{"formula": "AgSrP", "sg": "P6₃/mmc", "case": "calculated at 600 K", "xc": "DFT-r2SCAN", "Λ_median of heat-carrying phonons [nm]": 6.6, "κ-weighted median phonon speed [km/s]": 1.9, "median lifetime of heat-carrying phonons [ps]": 3.8}
{"formula": "Ba6PdS5", "sg": "C2/m", "xc": "r2SCAN+rVV10", "S a-axis RMS displacement at 298 K [Å]": 0.108, "RMS atomic displacement (S, b axis, 298 K) [Å]": 0.108, "r.m.s. amplitude of thermal vibration of S along the c-axis at T = 298 K [Å]": 0.109}
{"formula": "V6O7F5", "sg": "P1", "xc": "r2SCAN+U and HSE06", "static dielectric constant": 16.1}
{"formula": "AgO", "sg": "P4₂/mmc", "xc": "DFT-r2SCAN", "Ag–O nearest-neighbor distance [Å]": 2.13}